When the point defect Cd_Hf in HfNi2Si2 (hafnium nickel silicide) (space group I4/mmm, #139) (site fraction 1/5) is calculated with r²SCAN, the substitution energy E_sub is 3.66 eV.
We ran GGA-PBEsol on Pb substituting for Sn in CaCuSn (space group Pnma) (1 in 8) and found that its substitution energy E_sub is 0.50 eV.
When the point defect Sc_Ge in GeS2 (space group P4_2/nmc, #137) (site fraction 1/8) is calculated with HSE06+D3(BJ) (remark: doubtful: it includes the strain energy of another functional's geometry), the substitution energy E_sub is -1.90 eV.
When Ge substituting for Si (site 4 of 4) in Co5Ni3Si4 (space group Pm) (1 in 8) is calculated with MACE-MPA-0 (machine-learned potential), the substitution energy E_sub is 0.90 eV.